Computed values

## 1,2,4-triazole adsorbed on amorphous SiO2 with 4.1 Si-CH3 per nm², coverage 0.69 per nm², intact
r2SCAN+rVV10 results
remark: one small patch, and a learned potential made the glass
closest H···O hydrogen-bonding contact, adsorbate N-H as donor: 2.25 Å
largest C-N bond length change upon adsorption: -0.006 Å
largest N-H bond length change upon adsorption: 0.005 Å
maximum adsorption-induced N–N bond length change: -0.003 Å